{"formula": "F/a-HfO₂ at 6.7 F atoms nm⁻²", "case": "O atom (bonded to C, and to Hf of the surface) of intact adsorbed Mo(CO)6, adsorbed at an areal density of 0.84/nm²", "xc": "r2SCAN ΔSCF on r2SCAN+rVV10 geometries", "remark": "its lab check passed, but had no case like this; one small patch, and a learned potential made the glass; the surface is metastable, as it has a lower form", "O 1s core ionization energy (relative to the vacuum level of the surface with no adsorbate, calibrated using one experimental peak) [eV]": 539.78, "ΔE_B(O 1s) relative to the substrate line [eV]": 4.15, "O 1s initial-state shift vs. the substrate line [eV]": 3.51, "core-hole screening contribution to the O 1s BE shift relative to the substrate signal [eV]": 0.64}
{"formula": "a-Al₂O₃ (7.2 OH/nm²)", "case": "surface O atom (bonded to 2 Al; 2.7 Å below the adsorbate-free surface's top heavy atom) beside reacted OH (turned into H2O (with H from the slab, on Al)), adsorbed at an areal density of 0.90/nm²", "xc": "r2SCAN ΔSCF on r2SCAN+rVV10 geometries", "remark": "its lab check passed, but had no case like this; one small patch, and a learned potential made the glass; the surface is metastable, as it has a lower form; other products may be lower; less sure, as electrons probably drifted into a level that the hole pulls down; about the mean of a spin-split line", "O 1s core ionization energy (relative to the vacuum level of the surface with no adsorbate, calibrated using one experimental peak) [eV]": 535.58, "ΔE_B(O 1s) relative to the substrate line [eV]": -0.46, "core-hole screening contribution to the O 1s BE shift relative to the substrate signal [eV]": -1.67}
{"formula": "(0001)-oriented wurtzite-phase ZnO, surface-hydroxylated to 5.6 bridging OH groups/nm²", "case": "surface O atom (bonded to H and 2 Zn; accepting an H bond from O; 0.2 Å above the adsorbate-free surface's top heavy atom) beside the adsorbed product of the step O-ZnEt* + H2O2 → O-Zn(OEt)* + H2O (earlier: ZnEt2 binds at O-H and loses Et as C2H6), adsorbed at an areal density of 0.92/nm²", "xc": "PBEsol ΔSCF on r2SCAN+rVV10 geometries", "remark": "its lab check passed, but had no case like this; the slab has an unscreened polarization field; the slab's own field lowers the top's lines by roughly 0.2 eV against the substrate's; the product may have lower forms", "O 1s core ionization energy (relative to the vacuum level of the surface with no adsorbate, calibrated using one experimental peak) [eV]": 534.61, "ΔE_B(O 1s) relative to the substrate line [eV]": 1.09}
{"formula": "a-Ta₂O₅ (4.7 OH/nm²)", "case": "O atom (bonded to H and C, and to Ta of the surface) of intact adsorbed EtOH, adsorbed at an areal density of 0.79/nm²", "xc": "PBEsol ΔSCF on r2SCAN+rVV10 geometries", "remark": "its lab check passed, but had no case like this; one small patch, and a learned potential made the glass; the surface is metastable, as it has a lower form", "O 1s core ionization energy (relative to the vacuum level of the surface with no adsorbate, calibrated using one experimental peak) [eV]": 538.39, "ΔE_B(O 1s) relative to the substrate line [eV]": 3.05}
{"formula": "orthorhombic Hf0.5Zr0.5O2 between W(001) electrodes", "case": "O atom (bonded to 1 Hf at 2.04 Å and 2 Zr at 2.15 to 2.16 Å; 3.3 Å from the defect's centre; 3.6 Å into the orthorhombic Hf0.5Zr0.5O2 from the electrode's outer plane that the polarization points towards) at an O vacancy (2.0 Å into the orthorhombic Hf0.5Zr0.5O2 from the electrode's outer plane that the polarization points towards) in a stack", "xc": "PBEsol ΔSCF on r2SCAN geometries", "remark": "atoms' shifts narrowly missed their lab check; one small model of the interface; the oxide's binding energies are probably too high", "O 1s BE (vs. E_F, calibrated to one measured line) [eV]": 530.90}
{"formula": "hydroxylated β-Ga₂O₃(010) (5.8 terminal OH/nm², 5.8 bridging OH/nm²)", "case": "surface O atom (bonded to 2 Ga, and to Ga of the adsorbate; 1.8 Å below the adsorbate-free surface's top heavy atom) beside the adsorbed product of the step O-GaMe2* + N2O → O-GaMe(OMe)* + N2 (earlier: GaMe3 binds at O-H and loses Me as CH4), adsorbed at an areal density of 0.73/nm²", "xc": "PBEsol ΔSCF on r2SCAN+rVV10 geometries", "remark": "its lab check passed, but had no case like this; the product may have lower forms", "O 1s core ionization energy (relative to the vacuum level of the surface with no adsorbate, calibrated using one experimental peak) [eV]": 536.26, "ΔE_B(O 1s) relative to the substrate line [eV]": 0.49}
{"formula": "monoclinic ZrO₂(1̄11) hydroxylated to 4.5 bridged OH groups/nm²", "case": "O atom (bonded to C and Hf, and to Zr of the surface) of intact adsorbed Hf(MeCp)2Me(OMe), adsorbed at an areal density of 0.75/nm²", "xc": "HSE06 ΔSCF on r2SCAN+rVV10 geometries", "remark": "its lab check passed, but had no case like this", "O 1s core ionization energy (relative to the vacuum level of the surface with no adsorbate, calibrated using one experimental peak) [eV]": 535.75, "ΔE_B(O 1s) relative to the substrate line [eV]": 1.12}
{"formula": "α-cristobalite SiO₂(101) surface with 2.4 OSi(CH3)3 and 2.4 OH groups per nm²", "case": "O atom (in a molecule with no bond to the surface; bonded to H and C; donating an H bond to O) of intact adsorbed CF3COOH, adsorbed at an areal density of 0.61/nm²", "xc": "PBEsol ΔSCF on r2SCAN+rVV10 geometries", "remark": "its lab check passed, but had no case like this; one of several forms of this termination; at best metastable, as a reacted form is lower", "O 1s core ionization energy (relative to the vacuum level of the surface with no adsorbate, calibrated using one experimental peak) [eV]": 539.19, "ΔE_B(O 1s) relative to the substrate line [eV]": 1.97}
{"formula": "pristine Cu₂O (111) facet", "case": "O atom (in CH3O3S; bonded to S, and to Cu of the surface) of reacted MeSO3H (split into CH3O3S (on Cu) and H (on O)), adsorbed at an areal density of 0.81/nm²", "xc": "r2SCAN ΔSCF on r2SCAN+rVV10 geometries", "remark": "its lab check passed, but had no case like this; another termination may be more stable; the surface is metastable, as it has a lower form; includes a rearrangement of the slab; other products may be lower", "O 1s core ionization energy (relative to the vacuum level of the surface with no adsorbate, calibrated using one experimental peak) [eV]": 537.11, "ΔE_B(O 1s) relative to the substrate line [eV]": 1.37, "O 1s initial-state shift vs. the substrate line [eV]": -0.26, "core-hole screening contribution to the O 1s BE shift relative to the substrate signal [eV]": 1.63}
{"formula": "bare (0001)-oriented cobalt surface", "case": "O atom (bonded to C) of intact adsorbed CO, adsorbed at an areal density of 1.19/nm²", "xc": "PBEsol ΔSCF on r2SCAN+rVV10 geometries", "O 1s binding energy (referenced to the Fermi level, calibrated to one measured line) [eV]": 530.76}
{"formula": "hydroxylated anatase TiO2(001), with 4.7 terminal OH per nm²", "case": "surface O atom (bonded to Ti, and to Ti of the adsorbate; level with the adsorbate-free surface's top heavy atom; one of 2 alike) beside the adsorbed product of the step O-H* + O-TiBr3* → (O)2TiBr2* + HBr (earlier: TiBr4 binds at O-H and loses Br as HBr), coverage 0.78 per nm²", "xc": "r2SCAN ΔSCF on r2SCAN+rVV10 geometries", "remark": "its lab check passed, but had no case like this; the real surface's full reconstruction is left out; the product may have lower forms", "O 1s core ionization energy (relative to the vacuum level of the surface with no adsorbate, calibrated using one experimental peak) [eV]": 536.02, "ΔE_B(O 1s) relative to the substrate line [eV]": 0.37, "O 1s initial-state shift vs. the substrate line [eV]": 0.09, "core-hole screening contribution to the O 1s BE shift relative to the substrate signal [eV]": 0.28}
{"formula": "pristine GaN (101̄0) facet", "case": "O atom (in C4H10AlO; bonded to C and Al, and to Ga of the surface) of reacted AlMe2(OiPr) (split into C4H10AlO (on Ga and N) and CH3 (on Ga)), adsorbed at an areal density of 1.01/nm²", "xc": "PBEsol ΔSCF on r2SCAN+rVV10 geometries", "remark": "its lab check passed, but had no case like this; other products may be lower", "O 1s core ionization energy (relative to the vacuum level of the surface with no adsorbate, calibrated using one experimental peak) [eV]": 537.09}
{"formula": "pristine MgO (100) facet", "case": "surface O atom (bonded to 4 Mg, and to Hf of the adsorbate; 0.4 Å above the adsorbate-free surface's top heavy atom) beside intact adsorbed Hf(NEtMe)4, adsorbed at an areal density of 0.71/nm²", "xc": "HSE06 ΔSCF on r2SCAN+rVV10 geometries", "remark": "its lab check passed, but had no case like this", "O 1s core ionization energy (relative to the vacuum level of the surface with no adsorbate, calibrated using one experimental peak) [eV]": 533.95, "ΔE_B(O 1s) relative to the substrate line [eV]": 0.26}
{"formula": "Ru(0001), with a quarter layer of O in hcp hollows (2×2)", "case": "surface O atom (bonded to 3 Ru, and to Si of the adsorbate; 0.1 Å above the adsorbate-free surface's top heavy atom) beside intact adsorbed SiBr4, coverage 0.99 per nm²", "xc": "RPBE ΔSCF on r2SCAN+rVV10 geometries", "remark": "its lab check passed, but had no case like this; at best metastable, as a reacted form is lower", "O 1s binding energy (referenced to the Fermi level, calibrated to one measured line) [eV]": 531.50}
{"formula": "bare cubic TaN(100), distorted", "case": "O atom (bonded to Mo, and to Ta of the surface) of intact adsorbed MoOCl4, coverage 0.65 per nm²", "xc": "PBEsol ΔSCF on r2SCAN+rVV10 geometries", "remark": "its lab check passed, but had no case like this; the thin slab distorts; the surface is metastable, as it has a lower form; partly dissociated, with a bond stretched by over 18%; the slab is probably too thin, so it may be 0.4 eV off; at best metastable, as a reacted form is lower", "O 1s binding energy (referenced to the Fermi level, calibrated to one measured line) [eV]": 529.97}
{"formula": "bare (111)-oriented aluminum surface", "case": "O atom (bonded to 3 Al of the surface) of reacted N2O (split into N2 (with no bond to the surface) and O (on Al)), adsorbed at an areal density of 0.91/nm²", "xc": "r2SCAN ΔSCF on r2SCAN+rVV10 geometries", "remark": "its lab check passed, but had no case like this; other products may be lower", "O 1s binding energy (referenced to the Fermi level, calibrated to one measured line) [eV]": 530.91}
{"formula": "amorphous InGaZnO4 with 6.9 OH per nm²", "case": "surface O atom (bonded to Ga and In, and to Al of the adsorbate; 1.2 Å below the adsorbate-free surface's top heavy atom) beside the adsorbed product of the step O-H* + O-AlEt2* → (O)2AlEt* + C2H6 (earlier: AlEt3 monomer binds at O-H and loses Et as C2H6), coverage 0.86 per nm²", "xc": "r2SCAN ΔSCF on r2SCAN+rVV10 geometries", "remark": "its lab check passed, but had no case like this; one small patch, and a learned potential made the glass; the surface is metastable, as it has a lower form; the product may have lower forms", "O 1s core ionization energy (relative to the vacuum level of the surface with no adsorbate, calibrated using one experimental peak) [eV]": 535.27, "ΔE_B(O 1s) relative to the substrate line [eV]": 0.72, "O 1s initial-state shift vs. the substrate line [eV]": 0.13, "core-hole screening contribution to the O 1s BE shift relative to the substrate signal [eV]": 0.59}
{"formula": "β-Si₃N₄(101̄0) surface with 4.5 NH₂ and 4.5 NH groups per nm²", "case": "O atom (in O2; bonded to O; accepting an H bond from N) of reacted O3 (split into H2NO (with NH2 from the slab, with no bond to the surface) and O2 (on Si)), adsorbed at an areal density of 0.76/nm²", "xc": "r2SCAN ΔSCF on r2SCAN+rVV10 geometries", "remark": "its lab check passed, but had no case like this; other products may be lower; less sure, as electrons probably drifted into a level that the hole pulls down", "O 1s core ionization energy (relative to the vacuum level of the surface with no adsorbate, calibrated using one experimental peak) [eV]": 536.41}
{"formula": "dimerized Si(100) (2×1) fully covered by NH₂/H pairs, one per dimer, with the NH₂ groups in line along one side of the row", "case": "O atom (bonded to 2 Si of the surface) of reacted N2O (split into N2 (with no bond to the surface) and O (on Si)), adsorbed at an areal density of 0.85/nm²", "xc": "PBEsol ΔSCF on r2SCAN+rVV10 geometries", "remark": "other products may be lower", "O 1s core ionization energy (relative to the vacuum level of the surface with no adsorbate, calibrated using one experimental peak) [eV]": 535.42}
{"formula": "(0001)-oriented hexagonal La₂O₃ with a hydroxylated surface carrying 10.0 OH sites per nm²", "case": "surface O atom (bonded to 3 La; 1.0 Å below the adsorbate-free surface's top heavy atom) beside the adsorbed product of the step O-H* + ZnEt2 → O-ZnEt* + C2H6, adsorbed at an areal density of 0.83/nm²", "xc": "r2SCAN ΔSCF on r2SCAN+rVV10 geometries", "remark": "its lab check passed, but had no case like this; one of several forms of this termination; the surface is metastable, as it has a lower form; the product may have lower forms; a little less sure, as it converged slowly", "O 1s core ionization energy (relative to the vacuum level of the surface with no adsorbate, calibrated using one experimental peak) [eV]": 531.90}
{"formula": "4H-SiC(0001), with one OH on each top Si atom", "case": "surface O atom (bonded to H and Si, and to Al of the adsorbate; donating an H bond to O; 0.1 Å above the adsorbate-free surface's top heavy atom) beside intact adsorbed AlMe2(OiPr), coverage 1.02 per nm²", "xc": "PBEsol ΔSCF on r2SCAN+rVV10 geometries", "remark": "its lab check passed, but had no case like this; an idealized termination", "O 1s core ionization energy (relative to the vacuum level of the surface with no adsorbate, calibrated using one experimental peak) [eV]": 537.48}